compound; space group; case; functional; remark; activation energy for W-vacancy-mediated diffusion at equilibrium under W-rich conditions, referenced to the most stable site [eV]; activation energy for W-vacancy-mediated diffusion at equilibrium under C-rich conditions, referenced to the most stable site [eV]
tungsten hemicarbide; P-31m, No. 162; Zn impurity, chemical potentials bounded by the elemental phases or spontaneous vacancy formation, competing compounds not considered; RPBE on r2SCAN geometries; the same calculation in r2SCAN missed its lab check; 4.08; 4.02
tungsten monocarbide; P-6m2, No. 187; Re impurity, chemical potentials bounded by the elemental phases or spontaneous vacancy formation, competing compounds not considered; r²SCAN; this method missed its lab check; 10.57; 10.11